Simulation summary

When a 180° domain wall on the (010) plane of Pca2_1 HfO2 (with the tetragonal pattern kept and the polar layers in register) is calculated with LDA on r2SCAN+rVV10 geometries (remark: not checked against measurements), the domain wall energy per unit area is 442.7 mJ/m² and the coherent domain-wall motion barrier per step, with O kept in its cation tetrahedron is 60.3 mJ/m².
We ran DFT-PBEsol on the (31-40)-plane 180° domain wall of wz-GaN (IDB*-type boundary kinked every 3½ cells, advancing by displacement of its kinks) (remark: not checked against measurements) and found that its domain wall energy per unit area is 355.3 mJ/m², its DW migration barrier (whole wall, one step) is 147.3 mJ/m² and its ΔP across the domain wall is 267.6 μC cm⁻².
We ran r2SCAN on r2SCAN+rVV10 geometries on a 180° domain wall on the (010) plane of Pca2_1 Hf0.500Zr0.500O2 (tetragonal component switched, polar layers matched across the boundary, locally orthorhombic Pbca, one sample of random alloy disorder on 168 sites) (remark: not checked against measurements) and found that its domain wall energy per unit area is -18 mJ/m² and its mean barrier for the wall to move one step, held flat (with oxygen crossing the cation plane) is 243 mJ/m².
We ran DFT-r2SCAN on a 180° domain wall on the (010) plane of Pca2_1 ZrO2 (with the tetragonal pattern reversed and the polar layers shifted by half a cell, at +2% biaxial strain across the polar axis) (remark: not checked against measurements; the cell's two walls may interact) and found that its domain wall energy per unit area is 249.7 mJ/m² and its coherent domain-wall motion barrier per step, with O kept in its cation tetrahedron is 274.8 mJ/m².
We ran HSE06 on r2SCAN+rVV10 geometries on the (10-10)-plane 180° domain wall of wz-AlN (IDB* zigzag inversion domain boundary, +1% biaxial strain perpendicular to the c axis) (remark: not checked against measurements) and found that its domain wall energy per unit area is 236.3 mJ/m² and its DW migration barrier (whole wall, one step) is 475.9 mJ/m².
We ran DFT-PBEsol on the (100) 180° DW in the tetragonal phase of BaTiO3 (biaxially strained by -2.5% in the plane perpendicular to the polarization) (remark: not checked against measurements) and found that its domain wall energy per unit area is 27.8 mJ/m², its DW migration barrier (whole wall, one step) is 122.6 mJ/m² and its ΔP across the domain wall is 101.7 μC cm⁻².
We ran HSE06 on r2SCAN+rVV10 geometries on a 180° domain wall on the (010) plane of Pca2_1 Hf0.5Zr0.5O2 (with the tetragonal pattern reversed and the polar layers shifted by half a cell, cations ordered in planes that alternate along c, at -1% biaxial strain across the polar axis) (remark: not checked against measurements) and found that its domain wall energy per unit area is 262.1 mJ/m² and its coherent domain-wall motion barrier per step, with O kept in its cation tetrahedron is 447.7 mJ/m².
We ran r2SCAN+rVV10 on the (10-10)-plane 180° domain wall of wz-Al0.500Zn0.250Ti0.250N (zigzag IDB*, single disorder realization, 216 sites) (remark: not checked against measurements) and found that its domain wall energy per unit area is 188 mJ/m² and its mean areal energy barrier for flat-wall motion over one step is 308 mJ/m².
When the (10-10)-plane 180° domain wall of wz-Zn0.750Cd0.250O (zigzag IDB*, single disorder realization, 216 sites) is calculated with r2SCAN on r2SCAN+rVV10 geometries (remark: not checked against measurements), the domain wall energy per unit area is 136 mJ/m² and the mean areal energy barrier for flat-wall motion over one step is 214 mJ/m².
We ran HSE06 on r2SCAN+rVV10 geometries on the (10-10)-plane 180° domain wall of wz-Al0.500Mg0.250Ti0.250N (zigzag IDB*, single disorder realization, 216 sites) (remark: not checked against measurements) and found that its domain wall energy per unit area is 157 mJ/m² and its mean areal energy barrier for flat-wall motion over one step is 273 mJ/m².
When the Pca21-Hf0.75Zr0.25O2 90° domain wall (head-to-tail, (101) plane) (a twin that exchanges a and c, by the operation (c,-b,a), cations ordered with one Zr in each 12-atom cell) is calculated with DFT-r2SCAN (remark: not checked against measurements), the domain wall energy per unit area is 614.1 mJ/m², the coherent domain-wall motion barrier per step, with O kept in its cation tetrahedron is 63.7 mJ/m² and the ΔP across the wall (O staying in its cation tetrahedron) is 72.2 μC cm⁻².
We ran r2SCAN+rVV10 on the (11-20)-plane 180° domain wall of wz-Al0.542Sc0.458N (armchair-type inversion domain boundary, one disorder realization with 240 sites) (remark: not checked against measurements) and found that its domain wall energy per unit area is 166 mJ/m² and its mean areal energy barrier for flat-wall motion over one step is 117 mJ/m².
When a 180° domain wall lying on (11-20) in R3c LiTaO3 (the Y wall) is calculated with LDA on r2SCAN+rVV10 geometries (remark: not checked against measurements), the domain wall energy per unit area is 64.9 mJ/m² and the DW migration barrier (whole wall, one step) is 26.6 mJ/m².
When the 180° domain wall on (31-40) in wurtzite InN (an IDB* with a kink every 3½ cells, whose step moves those kinks) is calculated with LDA on r2SCAN+rVV10 geometries (remark: not checked against measurements; one structure has almost no gap), the domain wall energy per unit area is 251.5 mJ/m² and the DW migration barrier (whole wall, one step) is 104.5 mJ/m².
When the 180° domain wall on (10-10) in wurtzite BeO (the zigzag inversion boundary IDB*, at +4% biaxial strain across the polar axis) is calculated with HSE06 on r2SCAN+rVV10 geometries (remark: not checked against measurements), the domain wall energy per unit area is 174.4 mJ/m² and the DW migration barrier (whole wall, one step) is 424.4 mJ/m².
We ran r2SCAN+rVV10 on the (21-30)-plane 180° domain wall of wz-Al0.417Ga0.583N (IDB* domain wall, kink-to-kink distance 2½ cells, step carried by the kinks already present, one random site decoration over 216 sites) (remark: not checked against measurements) and found that its domain wall energy per unit area is 366 mJ/m².
We ran DFT-PBEsol on the 180° domain wall on (21-30) in wurtzite CuI (an IDB* with a kink every 2½ cells, whose step moves those kinks, at +3% biaxial strain across the polar axis) (remark: not checked against measurements) and found that its domain wall energy per unit area is 44 mJ/m², its DW migration barrier (whole wall, one step) is 41.3 mJ/m² and its ΔP across the domain wall is 50.2 μC cm⁻².
When the 180° domain wall on (21-30) in wurtzite BN (an IDB* with a kink every 2½ cells, whose step moves those kinks, at -4% biaxial strain across the polar axis) is calculated with HSE06 on r2SCAN+rVV10 geometries (remark: not checked against measurements), the domain wall energy per unit area is 1111.0 mJ/m² and the DW migration barrier (whole wall, one step) is 734.2 mJ/m².
When the (10-10)-plane 180° domain wall of wz-Al0.750Gd0.250N (zigzag IDB*, single disorder realization, 216 sites) is calculated with r2SCAN on r2SCAN+rVV10 geometries (remark: not checked against measurements), the domain wall energy per unit area is 111 mJ/m² and the mean areal energy barrier for flat-wall motion over one step is 438 mJ/m².
When the (21-30)-plane 180° domain wall of wz-ZnO (IDB* with kinks 2.5 u.c. apart, migration step = shift of the existing kinks, +4% biaxial strain ⊥ c) is calculated with HSE06 on r2SCAN+rVV10 geometries (remark: not checked against measurements), the domain wall energy per unit area is 127.3 mJ/m² and the DW migration barrier (whole wall, one step) is 47.7 mJ/m².
When a 180° domain wall on the (010) plane of Pca2_1 Zr0.929Ti0.071O2 (tetragonal component switched, polar layers matched across the boundary, locally orthorhombic Pbca, one sample of random alloy disorder on 168 sites) is calculated with HSE06 on r2SCAN+rVV10 geometries (remark: not checked against measurements), the domain wall energy per unit area is 11 mJ/m² and the mean barrier for the wall to move one step, held flat (with oxygen crossing the cation plane) is 226 mJ/m².
We ran HSE06 on r2SCAN+rVV10 geometries on the 180° domain wall on (21-30) in wurtzite ZnSe (an IDB* with a kink every 2½ cells, whose step moves those kinks, at +3% biaxial strain across the polar axis) (remark: not checked against measurements) and found that its domain wall energy per unit area is 106.7 mJ/m² and its DW migration barrier (whole wall, one step) is 68.2 mJ/m².
When the (11-20)-plane 180° domain wall of wz-MgTe (armchair-type inversion domain boundary, (0001) biaxial strain -3%) is calculated with DFT-r2SCAN (remark: not checked against measurements), the domain wall energy per unit area is 100.5 mJ/m², the DW migration barrier (whole wall, one step) is 107.0 mJ/m² and the ΔP across the domain wall is 95.0 μC cm⁻².
When the 180° domain wall on (11-20) in wurtzite Al0.833Gd0.167N (the armchair inversion boundary, one random arrangement of 240 sites) is calculated with r2SCAN on r2SCAN+rVV10 geometries (remark: not checked against measurements), the domain wall energy per unit area is 242 mJ/m².